First-principles data

Formula; Space group; Case; Method; Remark; Result; lab value
tetragonal ordered Ba0.5Ca0.5MoN; P-4m2; -; r2SCAN+SOC; -; calculated band gap 0.00 eV; -
anti-ReO3 tricopper nitride; -; +0.8% biaxial strain parallel to (110); DFT (PBEsol); doubtful: the gap is so narrow that the bands may be crossed or inverted; calculated band gap 0.03 eV; unstrained Cu3N (Pm-3m): band gap 1.75 eV
cadmium germanium diphosphide chalcopyrite; -; -; r2SCAN meta-GGA; -; formation energy -0.17 eV per atom; formation enthalpy -97.2 kJ/mol, or -0.252 eV/atom
cubic Sc2RuNi; Fm-3m; -; HSE06 hybrid DFT; -; calculated band gap 0.00 eV; -
rhombohedral NaPS2; R3m; -; r2SCAN meta-GGA; -; hole mass (harmonic mean over directions) 0.681 m_e; -
rhombohedral Nb5W2; R-3m; -; TM; -; calculated band gap 0.00 eV; -
orthorhombic TaPt5; Cmmm; -; r2SCAN meta-GGA; without LO-TO splitting; highest zone-center phonon frequency 178 cm⁻¹; -
tetragonal ordered Zr0.5Ti0.5TaSi; I4mm; -; DFT (PBEsol); doubtful: it relaxed to a cell whose proportions differ from the given one's by over 8%; "density of states within about 0.4 eV of the Fermi level 0.556 states/eV per atom; highest zone-centre vibration of the computed cell 395.5 cm⁻¹; energy of mixing from ZrTaSi and TiTaSi in the I4/mmm structure 16.22 meV/atom"; -